We ran MACE-MPA-0 (machine-learned potential) on the (11-20) surface of Mg2CdZnO4 [P3m1] (5.0 Å film) and found that its surface formation energy is 1.01 J/m^2. We ran PET-OMat-S (machine-learned potential) on Ni3Fe2 (100) [C2/m, #12] (7.2 Å thick) and found that its surface formation energy is 2.32 J/m^2. We ran PET-MAD-S 1.6 (machine-learned potential) on MoWC (001) [P2_1/c, #14] (6.1 Å thick) and found that its surface formation energy is 3.28 J/m^2. We ran PBE on the (010) surface of HfTaNbC3 [Imm2] (9.0 Å film) (remark: doubtful: it includes the strain energy of another functional's geometry) and found that its surface formation energy is 1.52 J/m^2. We ran SevenNet-l3i5 (machine-learned potential) on GaAuMg2Li4 (11-20) [R3m, #160] (9.2 Å thick) and found that its surface formation energy is 0.49 J/m^2. We ran r2SCAN on Li4NH (001) [I4_1/a, #88] (4.9 Å thick) and found that its surface formation energy is 0.86 J/m^2. When MoWSi4 (010) [P2_1/m, #11] (4.5 Å thick) is calculated with PBEsol, the surface formation energy is 2.44 J/m^2. We ran PBEsol on GaInNSb (11-20) [R3m, #160] (7.8 Å thick) and found that its surface formation energy is 0.35 J/m^2.